DFT results

Crystal & Space group & Case & experiment & Method & Result \\
\hline
CoHfF6 & R-3m & - & - & r2SCAN+U & mass per unit volume 4.46 g/cm^3; ΔE vs. competing phases 19 meV atom⁻¹ \\
tetragonal AgMn$_4$O$_8$ & I4/m & - & - & r2SCAN+U & mass per unit volume 5.47 g/cm^3; ΔE vs. competing phases -9 meV atom⁻¹; DOS(E$_F$) 0.34 per eV per atom \\
Hf5Sn2Te4S8 & C2/m & - & - & r2SCAN+rVV10 & mass per unit volume 6.01 g/cm^3; ΔE vs. competing phases 49 meV atom⁻¹; cohesive energy 5.25 eV/atom \\
CsVCl3 & Pm-3m & - & - & r2SCAN+rVV10 & mass per unit volume 3.80 g/cm^3; ΔE vs. competing phases 63 meV atom⁻¹; cohesive energy 3.96 eV/atom \\
monoclinic Cu$_2$SiTe$_3$ & C2 & - & Cu2SiTe3 (cubic or tetragonal): density 5.47 g/cm³ (300 K) & DFT (r2SCAN) & mass per unit volume 5.73 g/cm^3; cohesive energy 3.31 eV/atom \\
orthorhombic TlPO$_4$ & Cmcm & - & - & DFT (PBE) & mass per unit volume 6.00 g/cm^3; ΔE vs. competing phases -44 meV atom⁻¹; cohesive energy 4.56 eV/atom \\
Mn2Ir & P4/mmm & - & - & DFT (r2SCAN) & mass per unit volume 12.06 g/cm^3; ΔE vs. competing phases 13 meV atom⁻¹; cohesive energy 4.93 eV/atom; DOS(E$_F$) 0.48 per eV per atom \\
trigonal Cs$_3$Cr$_2$H$_3$F$_6$ & P3m1 & - & - & r2SCAN+rVV10 & mass per unit volume 4.29 g/cm^3; ΔE vs. competing phases 67 meV atom⁻¹; cohesive energy 3.78 eV/atom \\
orthorhombic VMoF$_6$ & Imma & - & - & r2SCAN+U & mass per unit volume 2.84 g/cm^3; ΔE vs. competing phases 25 meV atom⁻¹ \\
TiCrB & P-62m & no spin & - & DFT (r2SCAN) & mass per unit volume 5.64 g/cm^3; cohesive energy 5.16 eV/atom; DOS(E$_F$) 1.26 per eV per atom \\
K2Mn4SnTe3 & Amm2 & - & - & DFT (r2SCAN) & mass per unit volume 4.48 g/cm^3; ΔE vs. competing phases 91 meV atom⁻¹; cohesive energy 3.08 eV/atom \\
orthorhombic CsCu$_2$Cl$_3$ & Cmcm & - & - & DFT (r2SCAN) & mass per unit volume 3.93 g/cm^3; cohesive energy 3.23 eV/atom \\
orthorhombic Ba$_2$HfTiO$_6$ & Amm2 & - & - & DFT (r2SCAN) & mass per unit volume 7.13 g/cm^3; ΔE vs. competing phases 3 meV atom⁻¹; cohesive energy 6.74 eV/atom \\
rhombohedral MgTi$_6$N$_3$ & R$\bar{3}$m & - & - & DFT (r2SCAN) & mass per unit volume 4.45 g/cm^3; ΔE vs. competing phases 55 meV atom⁻¹; cohesive energy 5.67 eV/atom; DOS(E$_F$) 0.74 per eV per atom \\
LaWRu4Ge3 & P4/mmm & - & - & DFT (r2SCAN) & mass per unit volume 10.40 g/cm^3; cohesive energy 5.86 eV/atom; DOS(E$_F$) 0.355 per eV per atom \\
CaScPd6Ge & P21/m & - & - & DFT (r2SCAN) & mass per unit volume 8.52 g/cm^3; cohesive energy 4.60 eV/atom; DOS(E$_F$) 0.276 per eV per atom \\
rhombohedral Li$_4$HgNiO$_4$ & R$\bar{3}$m & - & - & DFT (r2SCAN) & mass per unit volume 4.96 g/cm^3; ΔE vs. competing phases 123 meV atom⁻¹; cohesive energy 3.75 eV/atom \\
trigonal Sr$_2$TeBr$_2$ & P$\bar{3}$m1 & - & - & DFT (r2SCAN) & mass per unit volume 4.14 g/cm^3; ΔE vs. competing phases 21 meV atom⁻¹; cohesive energy 3.95 eV/atom \\
triclinic Eu$_2$Cr$_5$O$_{10}$ & P$\bar{1}$ & - & - & DFT (r2SCAN) & mass per unit volume 5.75 g/cm^3; ΔE vs. competing phases 11 meV atom⁻¹; cohesive energy 5.62 eV/atom; DOS(E$_F$) 0.63 per eV per atom \\
orthorhombic BaMnCuP$_2$ & Cmme & - & - & DFT (r2SCAN) & mass per unit volume 5.28 g/cm^3; cohesive energy 4.03 eV/atom; DOS(E$_F$) 0.477 per eV per atom \\
tetragonal Ba$_3$In$_2$Sn$_2$ & P4$_2$/mnm & - & - & DFT (r2SCAN) & mass per unit volume 5.28 g/cm^3; cohesive energy 3.19 eV/atom; DOS(E$_F$) 0.49 per eV per atom \\
triclinic Ag$_2$V$_2$F$_{15}$ & P$\bar{1}$ & - & - & r2SCAN+U & mass per unit volume 3.38 g/cm^3; ΔE vs. competing phases 26 meV atom⁻¹; DOS(E$_F$) 0.07 per eV per atom \\
orthorhombic MnFeCo & Pnma & - & - & DFT (PBE) & mass per unit volume 8.08 g/cm^3; ΔE vs. competing phases 111 meV atom⁻¹; cohesive energy 4.55 eV/atom; DOS(E$_F$) 0.97 per eV per atom \\
tetragonal Sr$_2$FeTaO$_6$ & P4/mbm & - & - & r2SCAN+U & mass per unit volume 6.73 g/cm^3; ΔE vs. competing phases 14 meV atom⁻¹ \\